Computed values

Sr3AtO6 [R-3] | r²SCAN | volume per atom: 17.5 Å³/atom
MgHfCu2 [P4/mmm] | r²SCAN | volume per atom: 16.2 Å³/atom
LuMg2Cr3S8 [R-3m] | r²SCAN | volume per atom: 19.9 Å³/atom
SrN2 [C2/c] | r²SCAN | volume per atom: 15.4 Å³/atom